BiGaS3, two-dimensional (2D) nanosheet; revPBE; valence band maximum below the vacuum level 5.96 eV
SnSe, two-dimensional (2D) nanosheet; hybrid DFT (HSE06); valence band maximum below the vacuum level 4.37 eV
WMoS4, two-dimensional (2D) nanosheet, strained +2.25% along both in-plane axes; DFT (PBEsol); valence band maximum below the vacuum level 5.77 eV
Sb2Se2Te, two-dimensional (2D) nanosheet, strained -1.5% along both in-plane axes; hybrid DFT (HSE06) (remark: doubtful); valence band maximum below the vacuum level 5.65 eV
MoS3, two-dimensional (2D) nanosheet; r2SCAN+rVV10; valence band maximum below the vacuum level 6.81 eV
Hf2TeSeS2, two-dimensional (2D) nanosheet, strained +1% along both in-plane axes; HSE06@PBE; valence band maximum below the vacuum level 6.06 eV
Bi6SSe4Te4, two-dimensional (2D) nanosheet; LAK (remark: doubtful); valence band maximum below the vacuum level 5.97 eV
AuHO2, two-dimensional (2D) nanosheet, uniaxial Δa/a_0 = -0.75%, with a the shortest lattice vector; DFT (r2SCAN) (remark: doubtful); valence band maximum below the vacuum level 6.72 eV
Sb2SeTe2, sheet, +3% uniaxial strain along a shortest lattice vector, other dimensions held; DFT (PBE); valence band maximum below the vacuum level 5.08 eV
SnS, sheet, -0.75% biaxial strain in its plane; HSE03; valence band maximum below the vacuum level 4.63 eV
GeBi2Te4, two-dimensional (2D) nanosheet, uniaxially strained in-plane by -0.8%, normal to a shortest lattice vector; PW91 (remark: doubtful: the k-points may have missed a band edge, or a crossing of bands); valence band maximum below the vacuum level 5.02 eV
TiSnS4, two-dimensional (2D) nanosheet, strained +4.8% along both in-plane axes; DFT (PBEsol); valence band maximum below the vacuum level 6.55 eV
HgZnCl4, sheet, on the lattice of HgZnBr4; DFT (PBE); valence band maximum below the vacuum level 7.67 eV
GeSb2Te4, two-dimensional (2D) nanosheet; HSE03 (remark: doubtful); valence band maximum below the vacuum level 4.55 eV
GeTiO3, two-dimensional (2D) nanosheet; PBEsol+U (remark: doubtful); valence band maximum below the vacuum level 5.69 eV
ScSbSeTe2, two-dimensional (2D) nanosheet, uniaxial Δa/a_0 = +1%, with a the shortest lattice vector; hybrid DFT (HSE06) (remark: doubtful: the k-points may have missed a band edge, or a crossing of bands); valence band maximum below the vacuum level 6.26 eV